* a shorted capacitor of wurtzite ZnO (0001) between Ti-ended TiC(111) electrodes, 8 cation planes thick, rock-salt TiC strained to fit the film, single domain: r2SCAN+rVV10 (remark: not checked against measurements; the electrode is strained by up to 5.7%; an interface reacted; sensitive to the k-mesh; a band edge is near the Fermi level in r2SCAN+rVV10, so carriers may spill into the film) electric displacement field in the film's middle 94.0 μC/cm²
* amorphous ternary oxide containing indium and zinc in a mole ratio of 5 to 1, O atom (bonded to 3 In and 1 Zn; 3.17 Å from the defect) at an O vacancy holding one H (charge -1; as H on metal; the missing O was bonded to 3 In; nearest metals In at 1.7 Å, In at 2.0 Å, In at 2.3 Å, In at 2.9 Å and Zn at 3.4 Å): LAK on r2SCAN geometries (remark: such values missed their lab check; a learned potential made the glass; the structure isn't a minimum in HSE06; it may ionize in a larger cell; metals trap two of the electrons, and in HSE06 such forms are almost never as stable as charge +1) quadrupole coupling C_Q of ¹⁷O 4.47 MHz
* α-Al2O3 (space group No. 167), Mg incorporated on the Al sublattice complexed with N incorporated on the O sublattice, charge 0, spin 1, about C1 symmetry, nucleus: Al with 5 O at 1.80 to 1.94 Å and 1 N at 2.25 Å, 2.25 Å from the atom with the most spin: DD-PBE0 on HSE06 geometries quadrupole coupling eQVzz/h of ²⁷Al 4.42 MHz, net spin on the atom (in its Voronoi cell) 0.016 electrons
* a shorted capacitor of polar (Pca21) ZrO2 (001) between Nb(110) electrodes, 8 cation planes thick, bcc Nb strained to fit the film, abrupt single-domain model, polarization counted from cubic fluorite: LDA on r2SCAN+rVV10 geometries (remark: the same calculation in r2SCAN+rVV10 missed its lab check; includes any change in the interface's bonding) change in the electron barrier on polarization switching (pointing away from the electrode minus toward it) 0.16 eV
* OH/4H-SiC(0001) (1 ML, Si on-top sites), band of the antisymmetric C-H stretch of CH3 bonded to N (the lower in wavenumber of 2 such; 7 modes per cell) at the reacting site after the step O-H* + Hf(NMe2)4 → O-Hf(NMe2)3* + HNMe2, 1.0 nm² surface cell: r2SCAN+rVV10 (remark: an idealized termination; the product may have lower forms) harmonic wavenumber (intensity-weighted mean) 2969 cm-1, anharmonic wavenumber (Morse estimate) 2836 cm-1, harmonic wavenumber with D in place of H 2198 cm-1
* a-In–Ga–Zn–O with cation ratio In:Ga:Zn = 5:1:6, O atom (bonded to 1 In and 3 Zn; 2.86 Å from the defect) at an O vacancy with one H 2.4 Å away (charge -1; as H on metal; the missing O was bonded to 1 In and 2 Zn; the metals nearest to the vacant site are Zn at 1.5 Å, Zn at 1.6 Å, In at 2.4 Å, Zn at 2.8 Å and Zn at 2.9 Å): LAK on r2SCAN geometries (remark: such values missed their lab check; a learned potential made the glass; it may ionize in a larger cell; metals trap two of the electrons, and in HSE06 such forms are almost never as stable as charge +1) quadrupole coupling C_Q of ¹⁷O 0.76 MHz
* hydroxylated monoclinic HfO2 (-111) facet with 2.3 terminal OH and 2.3 μ-OH groups per nm², C atom (in C8H10O2Ru; bonded to 2 H, C and Ru; one of 2 alike) of the adsorbed product of the step Ru(dmbd)(CO)3 → Ru(dmbd)(CO)2* + CO (dmbd = 2,3-dimethylbutadiene), surface coverage 0.76 nm⁻²: PBEsol ΔSCF on r2SCAN+rVV10 geometries (remark: not checked against measurements; the product may have lower forms) core-level C 1s binding-energy shift (relative to C bonded to 2 H, C and Ru in gaseous Ru(dmbd)(CO)3) -1.24 eV
* ZnO, Li incorporated on the Zn sublattice complexed with Li in an interstitial position, charge 0, Cs symmetry, local vibrational mode: the 5th highest of 8, shared by the defect's Li and Li, in a phonon gap: DFT (r2SCAN) (remark: the structure may be metastable in r2SCAN) angle of the motion from the c axis (for the defect's Li with the shorter distance to its nearest O) 90 degrees
* Mo(CO)* dissociation to Mo* + CO* on the Mo/N-terminated (001) surface of β-Mo2N: rev-vdW-DF2 (remark: an earlier saddle may be higher) net Bader charge on the adsorbate in the transition state -0.74 e
* superlattice of alternating (111) layers of perovskite BaTiO3 and BaSnO3, period of 3 + 1 cation planes, relaxed to zero stress, space group C2, axes a_pc ≤ b_pc ≤ c_pc: DFT (PBEsol) (remark: not checked against measurements) lattice constant a 4.003 Å, lattice constant b 4.017 Å, lattice constant c 4.017 Å, volume per formula unit 64.61 Å³, mean bond angle at the anions that join octahedra 176.7 degrees
* a-In–Ga–Zn–O with cation ratio In:Ga:Zn = 1:1:2, In atom (neighbours O at 2.07, 2.08, 2.11 and 2.12 Å; nearest metal Zn at 2.91 Å; 4.34 Å from the defect) at an O vacancy with one H 3.6 Å away (charge 0; as H on metal; the missing O was bonded to 1 In, 1 Ga and 2 Zn; the metals nearest to the vacant site are In at 2.0 Å, In at 2.0 Å, Zn at 2.1 Å, Ga at 2.6 Å and Zn at 3.3 Å): HSE06 on r2SCAN geometries (remark: a learned potential made the glass; it may ionize in a larger cell; this form is never the stable one in HSE06) net s spin on the atom (in its PAW sphere) 0.005 electrons, net p spin on the atom (in its PAW sphere) 0.001 electrons, net d spin on the atom (in its PAW sphere) 0.000 electrons
* β-Ga2O3 (space group No. 12), Ge incorporated on the Ga sublattice complexed with N incorporated on the O sublattice, charge +1, spin 1/2, on the Ga site with 4 O at a mean 1.84 Å and the O site with 3 Ga at a mean 1.87 Å, about C1 symmetry, nucleus: N with 1 Ge at 1.83 Å and 2 Ga at 1.91 to 2.01 Å, part of the defect and with the most spin: PBEsol on HSE06 geometries isotropic ¹⁴N hyperfine coupling a 24.5 MHz, axial ¹⁴N hyperfine coupling b (A∥ = a + 2b) 35.9 MHz, quadrupole coupling eQVzz/h of ¹⁴N 2.79 MHz, net spin on the atom (in its Voronoi cell) 0.753 electrons
* reaction Ni(acac)2* → Ni(acac)* + acac* on Al-terminated NiAl(100), acac: acetylacetonate: r2SCAN+rVV10//rev-vdW-DF2 (remark: this method puts whole depositions too far uphill) reaction energy (each species adsorbed separately) -0.60 eV
* diamond(001) (2×1), H-covered apart from the site, reaction BH3(g) → BH2* + H* (dissociative adsorption) at the two atoms of one dimer (bare C and bare C), 1.01 nm² supercell: r2SCAN+rVV10 length of the new B-C bond in the product 1.53 Å, length of the new H-C bond in the product 1.10 Å
* CuCl surface with (110) orientation, reaction Cu(THF)* + THF(g) → Cu(THF)2* at a top Cu atom (originally bonded to 3 Cl), 1.60 nm² supercell: RPBE//r2SCAN+rVV10 (remark: not checked against measurements; a state may be metastable; the whole slab distorted, so it may not be the real surface) reaction energy of the ligand's uptake 0.27 eV
* gaseous CoCl2(NH3), name: amminedichlorocobalt: binary-encounter-Bethe (BEB) theory on Hartree-Fock orbitals with an ωB97M-V threshold (remark: not checked against measurements) total electron-impact ionization cross section at 10 eV 0.0208 Å², total electron-impact ionization cross section at 12 eV 0.318 Å²
* rutile GeO2 (space group No. 136), Hg incorporated on the Ge sublattice, total spin moment of 1 μB in the -1 charge state and 0 μB in the -2 charge state: HISS (remark: such barriers missed their lab check, and real ones can be far lower) classical capture barrier from the configuration-coordinate curves (electron capture at charge -1) 0.22 eV, Marcus capture barrier (electron capture at charge -1) 0.27 eV, classical capture barrier from the configuration-coordinate curves (hole capture at charge -2) 1.08 eV, Marcus capture barrier (hole capture at charge -2) 0.79 eV
* the gas-phase dissociative electron attachment e⁻ + WOCl4(thf) → WOCl3(thf) + Cl⁻, thf: tetrahydrofuran: PBE0-D3(BJ)//ωB97X-D3(BJ) (remark: not checked against measurements) thermochemical threshold energy at 0 K -0.92 eV
* Ru(0001)-p(2×2)-O (θ = 1/4, hcp sites), surface Ru atom (bonded to O and 9 Ru, and to Zn of the adsorbate; 1.1 Å below the adsorbate-free surface's top heavy atom; one of 2 alike) beside reacted ZnEt2 (split into C2H5Zn (on Ru) and C2H5 (on Ru)), surface coverage 0.57 nm⁻²: r2SCAN ΔSCF on r2SCAN+rVV10 geometries (remark: its lab check passed, but had no case like this; other products may be lower) core-level Ru 3d5/2 binding energy (from the Fermi level, calibrated to one measured line) 280.01 eV, core-level Ru 3d5/2 binding-energy shift (relative to the substrate's own line) 0.02 eV, initial-state part of the Ru 3d5/2 shift (relative to the substrate's own line) 0.07 eV, final-state (screening) part of the Ru 3d5/2 shift (relative to the substrate's own line) -0.05 eV
* Cr(CO)4⁺ + N2 dissociation channel of isolated Cr(CO)4(N2)⁺: ωB97M-V//ωB97X-D3(BJ) (remark: not checked against measurements; far from the other functionals; the double hybrid and the other functionals disagree; a ground state's spin is unsure) dissociation energy at 0 K 0.13 eV
* a-In–Ga–Zn–O with cation ratio In:Ga:Zn = 3:1:1, O atom (bonded to 1 In and 2 Zn at 1.88 to 2.09 Å), undefected host, quenched structure no. 6: HSE06 on r2SCAN geometries (remark: such values missed their lab check; a learned potential made the glass) quadrupole coupling C_Q of ¹⁷O 4.81 MHz
* reaction Hf(CH3O)(MeCp)2(CH3)* → Hf(MeCp)2(CH3)* + CH3O* on Si-terminated HfSi(210) (axes b < c < a): harmonic transition-state theory on RPBE//rev-vdW-DF2 (remark: DFT didn't follow the whole path; the reactant is unbound in this method, so this means little) log10 of the forward rate constant in s⁻¹ (200 °C) 7.9, log10 of the forward rate constant in s⁻¹ (300 °C) 8.7, log10 of the forward rate constant in s⁻¹ (400 °C) 9.3
* α-cristobalite SiO2(101) surface with 4.9 single silanol groups per nm², C atom (in C2H3Cl2HfO2; bonded to 2 O and C) of the adsorbed product of the step O-HfCl3* + AcOH → O-HfCl2(OAc)* + HCl (earlier: HfCl4 binds at O-H and loses Cl as HCl), surface coverage 0.61 nm⁻²: r2SCAN+rVV10 (remark: the product may have lower forms) shortest bond length C-O 1.26 Å, longest bond length C-O 1.30 Å, bond length C-C 1.48 Å, height above the adsorbate-free surface's top heavy atom 2.0 Å
* the reaction Ir(cyclo[CCH2CH2CHCHCH2CH2CH])(MeCp)* → Ir(MeCp)* + cyclo[CCH2CH2CHCHCH2CH2CH]* on Ir(100): harmonic transition-state theory on RPBE//rev-vdW-DF2 (remark: a much lower path may exist; no saddle, and the path may rise further) log10 of the backward rate constant in s⁻¹ (300 °C, per site at unit coverages) -4.1